Calculated properties

Compound & Case & Method & Remark & Result \\
\hline
subsurface interstitial F under the Mo(100) surface & 1.3 F atoms/nm², most stable site up to 2.15 Å deep & BEEF-vdW on rescaled rev-vdW-DF2 geometries & the same calculation in rev-vdW-DF2 missed its lab check on pure metals & absorption energy of fluorine with respect to gaseous HF minus half a molecule of H2 (negative values are exothermic) 3.78 eV; energy with respect to surface-adsorbed F 5.44 eV \\
interstitial Cl in the subsurface region of the Ni-terminated δ-Ni2Si (100) surface & lattice parameters ordered b < a < c, 1.9 atoms nm⁻² Cl, minimum-energy site 2.15–4.3 Å into the slab & rev-vdW-DF2 & this method missed its lab check on pure metals; the clean slab may be magnetic; a whole plane shifted sideways, so it may depend on the slab's size; metastable, as a structure with a displaced host atom lies over 1 eV lower & absorption energy of chlorine with respect to gaseous HCl minus half a molecule of H2 (negative values are exothermic) 6.10 eV \\
interstitial phosphorus impurity just beneath the (111) face of palladium & P areal density 1.7 nm⁻², energetically preferred site between 2.15 and 4.3 Å deep & r2SCAN+rVV10 on rescaled rev-vdW-DF2 geometries & the same calculation in rev-vdW-DF2 missed its lab check on pure metals & reaction energy ΔE for PH3(g) → absorbed P + 3/2 H2(g) (ΔE < 0 exothermic) -1.35 eV; energy with respect to surface-adsorbed P 0.71 eV \\